Computed values

r2SCAN+rVV10 run on unsupported 6-cation-layer slab model of the (111) surface of cubic fluorite CeO2 (Fm-3m), 1×2 in-plane supercell, bare slab, 2 Y replacing Ce plus 1 O vacancy in a 102 Å² cell, dopants in the film's middle layers (remark: not checked against measurements) finished: solution energy (taking up bixbyite Y2O3 and giving off fluorite CeO2) = 0.361 eV per Y, doping-induced change in vacuum-level offset (absolute value) = 0.12 eV
one-shot HSE06 on r2SCAN+rVV10 orbitals and geometries run on M-phase (P21/c) ZrO2 (-111) film with 6 layers of metal ions and vacuum on both sides, bare, doped with 1 Y for Zr and 1 interstitial H per 44 Å² cell, dopants in the middle layers (remark: not checked against measurements) finished: ΔE_sol for host + bixbyite Y2O3 + H2O → doped host + monoclinic ZrO2 = 0.206 eV per Y
one-shot HSE06 on r2SCAN+rVV10 orbitals and geometries run on M-phase (P21/c) Hf0.5Zr0.5O2 (001) film with 6 layers of metal ions and vacuum on both sides, planes alternating Hf and Zr, 2×1 in-plane supercell, unpassivated, 2 Y substituting Hf plus 1 O vacancy per 53 Å² surface cell, dopants in the top cation layer at the lower-vacuum-level face of the undoped film (remark: not checked against measurements) finished: doping reaction energy (reactant: bixbyite Y2O3, by-product: monoclinic HfO2) = -0.089 eV per Y